DFT results

CH<sub>3</sub>OH adsorbed on the Al-terminated NiAl(100) surface
functional: r²SCAN+rVV10//rev-vdW-DF2
remark: the same calculation in rev-vdW-DF2 missed its lab check
binding energy to the surface (negative if bound): -1.16 eV
ΔE<sub>f</sub> (vs. CH<sub>4</sub>(g), H<sub>2</sub>O(g), H<sub>2</sub>(g)): 0.12 eV

O2 adsorbed on Ir(111) precovered with 1.2 (Cp) per nm², 1.61 nm² cell
functional: RPBE//rev-vdW-DF2
remark: the same calculation in rev-vdW-DF2 missed its lab check on clean surfaces
binding energy to the surface (negative if bound): -0.78 eV

SiH<sub>3</sub>(NiPr<sub>2</sub>) on Si<sub>0.5</sub>Ge<sub>0.5</sub>(100) where every dimer has OH on its Si atom and H on its Ge atom, these alternating sides along the row, molecularly adsorbed at 0.82 per nm²
functional: r²SCAN+rVV10
remark: not checked against measurements; one random arrangement of the alloy
ΔE<sub>ads</sub> (negative means binding): -0.73 eV

HNEtMe adsorbed on Si(111), with one H on each top Si atom, molecularly adsorbed at 0.87 per nm²
functional: r²SCAN+rVV10
remark: not checked against measurements
ΔE<sub>ads</sub> (negative means binding): -0.27 eV

N<sub>2</sub>H<sub>4</sub> adsorbed on fluorinated β-Ga<sub>2</sub>O<sub>3</sub>(010) with 2.9 terminal and 8.7 bridging F per nm², molecularly adsorbed at 0.73 per nm²
functional: RPBE-D3//r²SCAN+rVV10
remark: not checked against measurements; the surface is metastable, as it has a lower form; a bond of the surface opens
ΔE<sub>ads</sub> (negative means binding): -1.93 eV

O<sub>2</sub>(ads) on bare β-phase Si<sub>3</sub>N<sub>4</sub>(10-10), molecularly adsorbed at 0.76 per nm²
functional: HSE06-D3//r²SCAN+rVV10
remark: not checked against measurements; a bond of the surface opens
ΔE<sub>ads</sub> (negative means binding): -3.62 eV

atomic F adsorbed on Si-terminated IrSi(011) (axes b < a < c) precovered with 5.1 Cl per nm², 1.57 nm² cell
functional: rev-vdW-DF2
remark: this method missed its lab check on clean surfaces
binding energy to the surface (negative if bound): -4.69 eV
ΔΔE_ads vs. clean surface (positive = weaker binding): 0.83 eV

CH<sub>3</sub>CH<sub>2</sub>OH adsorbed on the Ru(0001) surface precovered with 11.8 × 10^14 F atoms/cm², cell cross-section 1.02 nm^2
functional: optB88-vdW//rev-vdW-DF2
remark: the same calculation in rev-vdW-DF2 missed its lab check on clean surfaces
binding energy to the surface (negative if bound): -1.64 eV
ΔΔE_ads vs. clean surface (positive = weaker binding): -0.77 eV

H<sub>2</sub>O on N(CH<sub>3</sub>)<sub>2</sub>-precovered Mo(321) (3.6 N(CH<sub>3</sub>)<sub>2</sub>/nm²), cell cross-section 1.11 nm^2
functional: RPBE//rev-vdW-DF2
remark: the same calculation in rev-vdW-DF2 missed its lab check on clean surfaces
binding energy to the surface (negative if bound): 0.08 eV
ΔΔE_ads vs. clean surface (positive = weaker binding): 0.55 eV

HCl adsorbed on Al/Rh-terminated RhAl(110) precovered with 6.9 Cl per nm², 1.01 nm² cell
functional: RPBE//rev-vdW-DF2
remark: the same calculation in rev-vdW-DF2 missed its lab check on clean surfaces; an adsorbed state may be short-lived
binding energy to the surface (negative if bound): 0.17 eV

Si<sub>2</sub>H<sub>6</sub> on the Si-terminated (110) surface of Mo<sub>3</sub>Si precovered with 17.7 F/nm², cell cross-section 1.35 nm^2
functional: RPBE//rev-vdW-DF2
remark: the same calculation in rev-vdW-DF2 missed its lab check on clean surfaces; the surface itself rearranges; it may split as it lands
binding energy to the surface (negative if bound): 0.13 eV

SF6 adsorbed on bare wurtzite ZnO(10-10), coverage 0.75 per nm², intact
functional: ωB97M-V//r²SCAN+rVV10
remark: not checked against measurements
ΔE<sub>ads</sub> (negative means binding): -0.34 eV

MeOH adsorbed on hydroxylated α-Al2O3(0001), with 5.1 terminal OH and 5.1 bridging OH per nm², molecularly adsorbed at 0.73 per nm²
functional: RPBE-D3//r²SCAN+rVV10
remark: not checked against measurements; a bond of the surface opens
ΔE<sub>ads</sub> (negative means binding): -0.87 eV

Ti(CH3)Cl3 adsorbed on Si-terminated C54-TiSi2(111) precovered with 3.7 N(CH3)2 per nm², 1.36 nm² cell
functional: optB88-vdW//rev-vdW-DF2
remark: the same calculation in rev-vdW-DF2 missed its lab check on clean surfaces
binding energy to the surface (negative if bound): -0.74 eV

Sn(NMe2)4 adsorbed on amorphous HfO2 with 6.7 F per nm², molecularly adsorbed at 0.84 per nm²
functional: ωB97M-V//r²SCAN+rVV10
remark: not checked against measurements; one small patch, and a learned potential made the glass; the surface is metastable, as it has a lower form
ΔE<sub>ads</sub> (negative means binding): -3.03 eV

Si3H8 adsorbed on Ni/Si-terminated NiSi(111) precovered with 1.7 CH2CHCH2 per nm², 1.16 nm² cell
functional: r²SCAN+rVV10//rev-vdW-DF2
remark: the same calculation in rev-vdW-DF2 missed its lab check on clean surfaces
binding energy to the surface (negative if bound): -0.61 eV

Si<sub>2</sub>Cl<sub>6</sub>(ads) on CoSi<sub>2</sub>(111) with Si termination and a precoverage of 16.1 Si/nm², cell cross-section 1.12 nm^2
functional: optB88-vdW//rev-vdW-DF2
remark: the same calculation in rev-vdW-DF2 missed its lab check on clean surfaces
binding energy to the surface (negative if bound): -0.63 eV
ΔΔE_ads vs. clean surface (positive = weaker binding): 0.02 eV

Rh(acac)3 adsorbed on Rh(211) precovered with 1.1 acac per nm², 1.78 nm² cell, acac: acetylacetonate
functional: RPBE//rev-vdW-DF2
remark: the same calculation in rev-vdW-DF2 missed its lab check on clean surfaces
binding energy to the surface (negative if bound): 0.76 eV
ΔΔE_ads vs. clean surface (positive = weaker binding): 0.73 eV

hexafluoroacetylacetone (enol) adsorbed on a free monolayer of h-BN, molecularly adsorbed at 0.74 per nm²
functional: ωB97M-V//r²SCAN+rVV10
remark: not checked against measurements
ΔE<sub>ads</sub> (negative means binding): -0.65 eV

O<sub>3</sub> on the bare dimer-reconstructed (100) surface of diamond, (2×1) with symmetric dimers, molecularly adsorbed at 0.99 per nm²
functional: ωB97M-V//r²SCAN+rVV10
remark: the same calculation in r2SCAN+rVV10 missed its lab check
ΔE<sub>ads</sub> (negative means binding): -5.45 eV

adsorbed H<sub>2</sub> on IrAl(110) (mixed Al/Ir termination, Al precoverage 3.9 nm⁻²), cell cross-section 1.02 nm^2
functional: r²SCAN+rVV10//rev-vdW-DF2
remark: the same calculation in rev-vdW-DF2 missed its lab check on clean surfaces
binding energy to the surface (negative if bound): -0.06 eV

Al(N(CH3)2)3 adsorbed on Al/Cu-terminated θ-CuAl2(101)
functional: RPBE//rev-vdW-DF2
remark: the same calculation in rev-vdW-DF2 missed its lab check
binding energy to the surface (negative if bound): -0.72 eV
ΔE<sub>f</sub> [Al(s), CH<sub>4</sub>(g), NH<sub>3</sub>(g), H<sub>2</sub>(g) reference]: 5.74 eV

CO<sub>2</sub> adsorbed on Si-terminated tetragonal WSi<sub>2</sub>(112) precovered with 9.6 CO per nm², cell cross-section 1.24 nm^2
functional: rev-vdW-DF2
remark: this method missed its lab check on clean surfaces; the surface itself rearranges; the layer rearranges into a lower form than its reference; an adsorbed state may be short-lived; the layer has a lower arrangement that the search missed; the search may have missed a lower arrangement of the layer; may include a further rebuilding of the surface; the layer is metastable
binding energy to the surface (negative if bound): 0.62 eV

HCOOH adsorbed on hydroxylated bixbyite In2O3(111), with 3.4 bridging OH per nm², coverage 0.56 per nm², intact
functional: rev-vdW-DF2//r²SCAN+rVV10
remark: not checked against measurements; at best metastable, as a reacted form is lower in r2SCAN+rVV10
ΔE<sub>ads</sub> (negative means binding): -0.81 eV

SiMe3Cl adsorbed on a free monolayer of MoSe2, coverage 0.66 per nm², intact
functional: r²SCAN+rVV10
remark: not checked against measurements
ΔE<sub>ads</sub> (negative means binding): -0.37 eV

aniline adsorbed on 4H-SiC(000-1), with one H on each top C atom, molecularly adsorbed at 1.02 per nm²
functional: ωB97M-V//r²SCAN+rVV10
remark: not checked against measurements
ΔE<sub>ads</sub> (negative means binding): -0.62 eV

WF<sub>6</sub> adsorbate on a hydroxylated monoclinic ZrO<sub>2</sub>(001) surface with a bridging OH coverage of 7.5 per nm², molecularly adsorbed at 0.93 per nm²
functional: HSE06-D3//r²SCAN+rVV10
remark: not checked against measurements; at best metastable, as a reacted form is lower in r2SCAN+rVV10
ΔE<sub>ads</sub> (negative means binding): -1.55 eV

NiCl<sub>2</sub> on the Si-terminated (111) surface of NiSi<sub>2</sub> precovered with 6.1 I/nm², cell cross-section 1.15 nm^2
functional: rev-vdW-DF2
remark: this method missed its lab check on clean surfaces; a bond is so stretched that an adsorbate may be little more than its pieces
binding energy to the surface (negative if bound): -2.94 eV

CH3 adsorbed on Al/Co-terminated CoAl(110) precovered with 17.6 Co per nm², 0.91 nm² cell
functional: RPBE//rev-vdW-DF2
remark: the same calculation in rev-vdW-DF2 missed its lab check on clean surfaces; may include the slab's own magnetism
binding energy to the surface (negative if bound): -1.71 eV
ΔΔE_ads vs. clean surface (positive = weaker binding): -0.02 eV

Al(MeCp)I2 adsorbed on Al-terminated D023-ZrAl3(110)
functional: RPBE//rev-vdW-DF2
remark: the same calculation in rev-vdW-DF2 missed its lab check; some starts fell apart, so it may be short-lived
binding energy to the surface (negative if bound): -1.00 eV
ΔE<sub>f</sub> [Al(s), CH<sub>4</sub>(g), HI(g), H<sub>2</sub>(g) reference]: 4.27 eV

Si<sub>3</sub>H<sub>8</sub> adsorbate on RhSi(011) in the MnP structure type (axis setting b < a < c), Si-terminated and precovered with 12.6 Si atoms per nm², cell cross-section 1.58 nm^2
functional: optB88-vdW//rev-vdW-DF2
remark: the same calculation in rev-vdW-DF2 missed its lab check on clean surfaces; the search may have missed a lower arrangement of the layer
binding energy to the surface (negative if bound): -0.69 eV

Si<sub>2</sub>H<sub>6</sub> adsorption on the pristine TiN(111) slab with Ti termination, molecularly adsorbed at 1.08 per nm²
functional: RPBE
remark: the same calculation in r2SCAN+rVV10 missed its lab check; the slab's magnetism is unchecked; at best metastable, as a reacted form is lower in r2SCAN+rVV10
ΔE<sub>ads</sub> (negative means binding): -1.09 eV